DFT results

Q: What does DFT-PBEsol give for carborundum (SiC) (#156)?
A: The computed band gap is 1.6 eV.
As measured, SiC (3C) has a band gap of 2.3 eV (indirect; same value listed for 0 K and room temperature).

Q: What does DFT-PBEsol give for In$_{5}$ScN$_{6}$ (#115) (remark: doubtful: the gap is so narrow that the bands may be crossed or inverted)?
A: The computed band gap is 0.1 eV.

Task: estimate the r2SCAN+D3(BJ) result for MgOBr (#12).
Answer: computed band gap 2.4 eV

Q: What does hybrid DFT (HSE06) give for Mg4Cu4As3P (I4mm) (remark: doubtful)?
A: The computed band gap is 0.3 eV.

Task: estimate the r2SCAN+D3(BJ) result for Li2HfI6 (R-3).
Answer: computed band gap 2.5 eV

Q: What does DD-r2SCANH give for Al$_{3}$GaP$_{3}$As (#25)?
A: The computed band gap is 2.3 eV.

Task: estimate the RS-DDH result for SrLiNaSe$_{2}$ (#156).
Answer: computed band gap 4.2 eV

Task: estimate the hybrid DFT (HSE06) result for AlAgV$_{4}$C$_{2}$ (#187).
Answer: computed band gap 0.0 eV

Task: estimate the hybrid DFT (HSE06) result for δ-SnAu (uniaxial strain ε = +1% along [11$\bar{2}$0]).
Answer: computed band gap 0.0 eV
In the lab, unstrained SnAu (B8_1, P63/mmc) shows a band gap of 0 eV (a metal, no gap).

Task: estimate the DFT (LDA) result for NiRhCo8 (P4/m).
Answer: computed band gap 0.0 eV

Q: What does DFT-PBEsol give for Zn$_{3}$Ni$_{2}$IrZr$_{3}$ (#189)?
A: The computed band gap is 0.0 eV.

Task: estimate the PBEsol+DMFT result for antiperovskite InCo$_{3}$N (in the Co$_{3}$PdN lattice).
Answer: computed band gap 0.0 eV

Task: estimate the vdW-DF-cx result for AgCu$_{3}$Cs$_{4}$ (#25) (under biaxial strain of +2% in the (001) plane).
Answer: computed band gap 0.0 eV

Task: estimate the HSEsol result for Nb2Co3Rh3 (Fmmm).
Answer: computed band gap 0.0 eV

Q: What does rSCAN give for ScSr$_{2}$ (#139)?
A: The computed band gap is 0.0 eV.

Task: estimate the r2SCAN+D3(BJ)-ATM result for Mg$_{6}$SSe$_{2}$Te$_{3}$ (#6).
Answer: computed band gap 2.5 eV

Task: estimate the DD-RSH-CAM result for MgLiNaSe$_{2}$ (#156) (in the NaLiMgS$_{2}$ lattice).
Answer: computed band gap 4.3 eV

Task: estimate the r2SCAN+D3(BJ) result for CuLuOS (#67).
Answer: computed band gap 1.2 eV

Q: What does DFT (r2SCAN) give for Al$_{4}$RhRu$_{3}$ (#47)?
A: The computed band gap is 0.0 eV.

Task: estimate the r2SCANh result for AlInAg$_{2}$O$_{4}$ (#164).
Answer: computed band gap 1.9 eV

Task: estimate the HISS result for VZr$_{2}$C (#187) (in the Zr$_{2}$TiC lattice).
Answer: computed band gap 0.0 eV

Q: What does HSEsol give for CaSb$_{2}$TiO$_{6}$ (#146)?
A: The computed band gap is 3.9 eV.

Q: What does r2SCAN0 give for BeRbK$_{3}$Sb$_{2}$ (#160)?
A: The computed band gap is 2.5 eV.

Q: What does hybrid DFT (HSE06) give for PdIn2 (R-3m)?
A: The computed band gap is 0.0 eV.